m-HfO2(-111), clean surface, ligand transfer O* + CF4 → O-CF3* + F*, which hands F to a top Hf atom (originally bonded to 6 O), surface unit cell of 1.31 nm² by r2SCAN+rVV10 (remark: not checked against measurements; the ligand ends on another atom) => best-site reaction energy, ΔE_r, with the separated reactants as the zero of energy -2.68 eV
H-terminated Si(100)-(2×1), one H per dimer atom, etch step (*Si)2SiH2 + H(g) → (*Si)SiH3 + *Si• (H• breaking the Si-Si back bond; once the site has reacted with 1 H2), surface unit cell of 1.18 nm² by HSE06-D3(BJ)//r2SCAN+rVV10 with a ωB97M-V cluster correction (remark: not checked against measurements) => product energy with respect to the separated reactants -1.06 eV
loss of one H atom from adsorbed CH3O to the Ir(211) surface, leaving HCHO* and H* by RPBE//rev-vdW-DF2 (remark: not checked against measurements) => ΔE_rxn (species adsorbed separately) -0.45 eV
amorphous Si3N4, reaction Si-N + HCl → Si-Cl + H-N of one molecule with one Si-N bond, at one 1.8 Å bond picked as typical, with the attacked Si bonded to 4 N, and the leaving N to 3 Si at angles of 100° and 135° to the bond by r2SCAN+rVV10 (remark: this method missed its lab check on reaction energies; a learned potential made the glass; other bonds change too; the molecule splits at another bond first) => E(product) − E(empty glass) − E(free molecule) 1.24 eV
Br atom transfer from adsorbed SiBr3CH3 to the Si-terminated (112) surface of tetragonal WSi2, leaving SiBr2CH3* by rev-vdW-DF2 (remark: not checked against measurements) => ΔE_rxn (species adsorbed separately) -1.51 eV
a-Al2O3 with a surface OH coverage of 7.2 per nm², reaction MoCl5 → MoCl4* + Cl* at a full inhibitor layer of ethanethiol (bound by EtSH + OH* → C2H5S* + H2O; 4.5 per nm²), 1.11 nm² surface unit cell by r2SCAN+rVV10 (remark: not checked against measurements; a surface atom is drawn up, over an unknown barrier; one patch of a glass that a learned potential made; the slab has a lower form) => energy change of reaction from isolated reactants to adsorbed products -0.41 eV
reaction C2H2* → 2 CH* on Si-terminated hexagonal MoSi2(10-11) by r2SCAN+rVV10//rev-vdW-DF2 (remark: not checked against measurements) => ΔE_rxn (species adsorbed separately) 0.05 eV
reaction Mo(N(CH3)2)4* → Mo(N(CH3)2)3* + N(CH3)2* on Mo(321) by RPBE//rev-vdW-DF2 (remark: this method puts whole depositions too far uphill) => ΔE_rxn (species adsorbed separately) -2.38 eV
splitting of chemisorbed CHNH into adsorbed HCN and a hydrogen adatom on Si-terminated CoSi2(111) by r2SCAN+rVV10//rev-vdW-DF2 (remark: not checked against measurements) => ΔE_rxn (species adsorbed separately) 0.23 eV
reaction CH3N(CH2)CH2CH(CH3)O(a) → CH3CH(O)CH2N(CH2)CH2(a) + H(a) on δ-Ni2Si(100), Ni termination, b < a < c axis convention by r2SCAN+rVV10//rev-vdW-DF2 (remark: not checked against measurements) => ΔE_rxn (species adsorbed separately) 0.19 eV
TiN(111), with a full layer of O in the places of the next N, and H on one O in three, reaction O-H* + MoOCl4 → O-MoOCl3* + HCl, 0.93 nm² cell by optB88-vdW//r2SCAN+rVV10 (remark: not checked against measurements) => energy change of reaction from isolated reactants to adsorbed products -1.41 eV, ΔE, separated reactants → separated products -0.93 eV, product desorption energy 0.48 eV
FSG (SiOF) with 7 at.% F (modeled as Si36F8O68), reaction Si-F + NH3 → Si-NH2 + HF of one molecule with one Si-F bond, one representative site, reacting bond 1.58 Å, attacked Si coordinated by F (1.58 Å) and 3 O (1.61, 1.61, 1.61 Å), leaving F by 1 Si by PBE0-D3(BJ) on r2SCAN+rVV10 geometries (remark: the same calculation in r2SCAN+rVV10 missed its lab check on reaction energies; the glass is a bond-switching model) => reaction energy (relative to the gas-phase molecule and pristine glass, by-product in the gas phase, negative if exothermic) 0.66 eV
step in which adsorbed Al(CH3)2Cl and adsorbed RuCl4 react to give adsorbed Al(CH3)2Cl2 and adsorbed RuCl3 on Al-terminated RuAl(100) by rev-vdW-DF2 (remark: this method puts whole depositions too far uphill; a bond is so stretched that an adsorbate may be little more than its pieces) => ΔE_rxn (species adsorbed separately) -0.10 eV
amorphous-phase Al2SiO5, reaction Al-O + HF → Al-F + H-O of one molecule with one Al-O bond, at one representative 1.8 Å Al–O bond, attacked Al coordinated by 4 O, leaving O by 1 Si and 2 Al at 92° and 138° to that bond by r2SCAN+rVV10 (remark: this method missed its lab check on reaction energies; a learned potential made the glass; the search is unsure in glasses with a metal) => E(product) − E(empty glass) − E(free molecule) 0.04 eV
(CH3)3CN ligand loss from Ta((CH3)3CN)(NH2)* to give Ta(NH2)* and (CH3)3CN* on the N-terminated ε-TaN(10-11) surface by rev-vdW-DF2 (remark: this method puts whole depositions too far uphill) => ΔE_rxn (species adsorbed separately) 0.22 eV
dissociation of adsorbed CCHCHCHC into adsorbed CHCHC and CHC on the Al-terminated Al3Ti(110) surface by r2SCAN+rVV10//rev-vdW-DF2 (remark: not checked against measurements) => ΔE_rxn (species adsorbed separately) 0.36 eV